Li₆AsPS₂Se₆ (Cm) by LAK → electron effective mass m* 1.11 m_e
SrPbBa₂O₄ (Cmmm) by GGA-PBEsol → electron effective mass m* 0.57 m_e
CaMgP2Se6 (R3), sheet, 3 layers by r²SCAN+rVV10 → electron effective mass m* 0.46 m_e
Cu4AlGa2BS8 (C2) by GGA-PBEsol (remark: doubtful: it relaxed to a cell whose proportions differ from the given one's by over 8%) → electron effective mass m* 0.20 m_e